Simulation summary

With transition-state theory on rev-vdW-DF2//r²SCAN+rVV10, we obtain for the reaction Cl* + MoF6 → F* + MoF5Cl on chlorinated monoclinic HfO2(-111), with 2.3 terminal Cl and 6.9 bridging Cl per nm² (1.31 nm² cell, gas at 10 Pa) (remark: this method missed its lab check on sticking probabilities; includes the strain of a crowded layer; the saddle covers only part of the step) a Arrhenius activation energy of the reaction from the adsorbed state (250 °C) of 0.94 eV, a log10 of the rate constant of the reaction from the adsorbed state in s⁻¹ (250 °C) of 1.3, a log10 of the reverse rate constant in s⁻¹ (250 °C) of 0.7 and a log10 of the reaction probability per collision (250 °C) of -12.6.

With RPBE//r²SCAN+rVV10, we obtain for the reaction C3H7O* + H2 → iPrOH + H* at a full inhibitor layer of isopropanol (bound by iPrOH → C3H7O* + ½ H2; 3.8 per nm²) on clean Ru(0001) (simulation cell cross-section 1.57 nm²) (remark: r2SCAN+rVV10 missed its lab check on layers' densities and losses) a reaction energy (from the separated reactants to the adsorbed products) of -0.23 eV, a reaction energy (from the separated reactants to the separated products) of -0.91 eV and a desorption energy of the gaseous product of -0.68 eV.

Calculations on the reaction [C6H6N]* + WF6 → F* + [C6H6N]WF5* at a full inhibitor layer of aniline (bound by aniline → C6H6N* + ½ H2; 2.7 per nm²) on bare W(110) (1.48 nm² cell) with optB88-vdW//r²SCAN+rVV10 (remark: not checked against measurements; from a constrained structure, not a true saddle; the adsorbed precursor is ionized, so this holds only at about one per cell) yield an activation barrier (from the adsorbed state) of 1.22 eV.

Calculations on the reaction [C4H9S]* + GaMe3 → Me* + [C4H9S]GaMe2 (GaMe3 = trimethylgallium) at a full inhibitor layer of butanethiol (bound by BuSH → C4H9S* + ½ H2; 5.6 per nm²), less one molecule per cell, on clean (100)-oriented TiN surface (cell footprint 1.78 nm², gas pressure set to 10 Pa) with transition-state theory on optB88-vdW//r²SCAN+rVV10 (remark: not checked against measurements; from a constrained structure, not a true saddle; in the adsorbed product the ligand only bridges to the surface; the products lie above the transition state; the reference layer relaxed to a lower form; the top may be a constrained point on the way into the layer; with estimated vibrations) yield a log10 of the reverse rate constant in s⁻¹ (250 °C) of 10.5.

With transition-state theory on optB88-vdW//r²SCAN+rVV10, we obtain for MoCl5 adsorbed on a full inhibitor layer of phenylphosphonic acid (bound by PhPO3H2 + OH* → PC6H6O3* + H2O; 3.6 per nm²) on amorphous Al2O3 with 7.2 OH per 100 Å² of surface (simulation cell cross-section 1.11 nm²) (remark: not checked against measurements; one patch of a glass that a learned potential made; the slab has a lower form; with estimated vibrations) a Arrhenius activation energy of molecular desorption (400 °C) of 0.89 eV, a log10 of the rate constant of molecular desorption in s⁻¹ (250 °C) of 7.9, a log10 of the rate constant of molecular desorption in s⁻¹ (400 °C) of 9.9 and a log10 of the rate constant of molecular desorption in s⁻¹ (550 °C) of 11.1.

With optB88-vdW//r²SCAN+rVV10, we obtain for HfCl4 adsorbed on a full inhibitor layer of butanoic acid (bound by nPrCOOH → C4H7O2* + ½ H2; 6.1 per nm²) on bare Cu(111) (1.48 nm² cell) (remark: not checked against measurements) a molecular adsorption energy (negative if bound) of -0.50 eV.

Calculations on the reaction Ru(tmm)(CO)3 → Ru(tmm)(CO)2* + CO (Ru(tmm)(CO)3 = tricarbonyl(trimethylenemethane)ruthenium) at a full inhibitor layer of butanethiol (bound by BuSH + OH* → C4H9S* + H2O; 5.7 per nm²), less one molecule per cell, on wurtzite-structure (B4) CoO(0001) with 5.7 bridging OH per nm², standing in for the native oxide of cobalt (cell footprint 1.40 nm², gas pressure set to 10 Pa) with transition-state theory on HSE06-D3(BJ)//r²SCAN+rVV10 (remark: not checked against measurements; a higher saddle may lie on the way; other bonds change too; with estimated vibrations) yield a log10 of the net rate per site in s⁻¹, ignoring competing reactions (150 °C) of -35.9, a log10 of the net rate per site in s⁻¹, ignoring competing reactions (250 °C) of -29.2 and a log10 of the net rate per site in s⁻¹, ignoring competing reactions (350 °C) of -24.6.

Calculations on the reaction O-H* + Ir(MeCp)(chd) → O-Ir(MeCp)(chd·H)* (Ir(MeCp)(chd) = (1,3-cyclohexadiene)(methylcyclopentadienyl)iridium) at a full inhibitor layer of (dimethylamino)trimethylsilane (bound by SiMe3(NMe2) + H* → SiC3H9* + C2H7N; 0.7 per nm²) on methyl-terminated amorphous SiO2 with residual OH (2.8 Si-CH3 and 1.4 OH per nm²), a model of SiOCH (cell footprint 1.45 nm², gas pressure set to 10 Pa) with transition-state theory on r²SCAN+rVV10 (remark: not checked against measurements; one patch of a glass that a learned potential made; the slab may have a lower form; with estimated vibrations) yield a log10 of the prefactor of the reaction from the adsorbed state in s⁻¹ (250 °C) of 11.9 and a log10 of the rate constant of the reaction from the adsorbed state in s⁻¹ (250 °C) of -6.9.

With transition-state theory on rev-vdW-DF2//r²SCAN+rVV10, we obtain for the reaction Ge-H* + Si3H8 → Ge-SiH2(SiH3)* + SiH4 on Si0.5Ge0.5(100)-(2×1):H (1 H per dimer atom) (cell footprint 1.22 nm², gas pressure set to 10 Pa) (remark: this method missed its lab check on sticking probabilities; one random arrangement of the alloy; with estimated vibrations) a log10 of the net rate per site in s⁻¹, ignoring competing reactions (150 °C) of -17.4, a log10 of the net rate per site in s⁻¹, ignoring competing reactions (250 °C) of -14.1, a log10 of the net rate per site in s⁻¹, ignoring competing reactions (350 °C) of -11.9 and a log10 of the net rate per site in s⁻¹, ignoring competing reactions (450 °C) of -10.3.

Calculations on bis(ethylcyclopentadienyl)ruthenium adsorbed on a full inhibitor layer of acetylacetone (enol) (bound by Hacac + OH* → C5H7O2* + H2O; 2.5 per nm²) on OH-terminated disordered RuO2 layer on Ru(0001) at 3.8 OH/nm², modelling native ruthenium oxide (cell footprint 1.57 nm², gas pressure set to 10 Pa) with transition-state theory on optB88-vdW//r²SCAN+rVV10 (remark: not checked against measurements; its electronic state is in doubt; one patch of a glass that a learned potential made; with estimated vibrations) yield a log10 of the equilibrium fractional coverage by the intact molecule, ignoring reactions (250 °C) of -0.2.